Task: estimate the PBE result for the (110) surface plane of tetragonal ordered InP0.5As0.5 (I-42d) (17.2 Å thick layer).
Answer: conduction band minimum below the vacuum level 4.4 eV

Task: estimate the PBE result for the (001) surface of LiAlO2 (P41212) (9.4 Å film).
Answer: conduction band minimum below the vacuum level 2.5 eV

Task: estimate the HSE06@PBE result for the (100) surface plane of tetragonal InAl2As3 (I-4m2) (8.2 Å thick layer).
Answer: conduction band minimum below the vacuum level 3.8 eV

Q: What does PBEsol give for the (010) surface plane of monoclinic ordered In0.4Ga0.2Al0.4As (Cm) (6.2 Å thick layer)?
A: The conduction band minimum below the vacuum level is 4.9 eV.

Task: estimate the LDA result for a sheet of Sb2Te3 (R-3m) (1 layer).
Answer: conduction band minimum below the vacuum level 3.6 eV

Q: What does PBE give for the (100) surface of matlockite-type BaFCl (P4/nmm) (8.7 Å film)?
A: The conduction band minimum below the vacuum level is 1.2 eV.

Measurements on TiO2 (rutile, P42/mnm) find an electron affinity of 4 eV (single crystal, derived from Au barrier height, assuming effective mass 9 m0, Au Schottky barrier).
Q: What does r2SCAN give for the (001) surface plane of titanium(IV) oxide(B) (12.5 Å thick layer)?
A: The conduction band minimum below the vacuum level is 4.3 eV.

Task: estimate the PBE+rVV10L result for the (001) surface plane of pyrite-type CdS2 (Pa-3) (15.7 Å thick layer) (remark: doubtful: the k-points may have missed a band edge, or a crossing of bands).
Answer: conduction band minimum below the vacuum level 3.7 eV

Task: estimate the PBE result for the (110) surface plane of tetragonal CsTlClI (P4mm) (7.0 Å thick layer).
Answer: conduction band minimum below the vacuum level 1.7 eV

Q: What does HSE03 give for a two-dimensional crystal of monoclinic ordered Sn0.5Ge0.5SSe (P2/m) (2L)?
A: The conduction band minimum below the vacuum level is 5.4 eV.

Task: estimate the LDA result for a two-dimensional crystal of rhombohedral Tl2O (dithallium oxide) (R-3m) (4L).
Answer: conduction band minimum below the vacuum level 4.3 eV

Q: What does LDA give for the (010) surface plane of monoclinic Cu2GeSe3 (copper germanium selenide) (Cc) (17.6 Å thick layer)?
A: The conduction band minimum below the vacuum level is 4.8 eV.

Experiment gives CdTe (cubic, F-43m) an electron affinity of 4.4 eV.
Q: What does PBEsol give for the (110) surface plane of sphalerite-type cadmium(II) telluride (11.5 Å thick layer)?
A: The conduction band minimum below the vacuum level is 4.0 eV.

Q: What does optB88-vdW give for the (100) surface of ZrS2 (Pca21) (9.6 Å film)?
A: The conduction band minimum below the vacuum level is 3.4 eV.

Q: What does PBE give for a film with its surfaces parallel to the (110) planes of InSb (indium monoantimonide) (≈12-Å-thick layer)?
A: The conduction band minimum below the vacuum level is 4.0 eV.

Q: What does r²SCAN+D3(BJ) give for a two-dimensional crystal of monoclinic Pb3SnI8 (P2/m) (2L)?
A: The conduction band minimum below the vacuum level is 3.7 eV.